According to r2SCAN+rVV10, Bi2Ca6NS (Fm-3m) has an electronic density of states at the Fermi level N(E_F) of 0.34 per eV per atom. At the r2SCAN level, NbW7 (P4/mmm) shows a volume per atom of 16 Å^3/atom. According to r2SCAN+rVV10, C12H8CuI2N2O4 (P21/c) has a V_zz at the N nucleus of -5.95 ×10²¹ V/m², a η_Q(N) of 0.19, a magnitude of the N quadrupole coupling constant of 2.94 MHz, a highest N NQR frequency of 2.35 MHz, a V_zz at the Cu nucleus of -4.58 ×10²¹ V/m² and a η_Q(Cu) of 0.38. At the r2SCAN level, AgCa2CuF8 (P-1) shows a C44 of 36.9 GPa, a C55 of 42.2 GPa, a C66 of 32.0 GPa, a C14 of -1.5 GPa, a C15 of -2.5 GPa and a C16 of -1.4 GPa.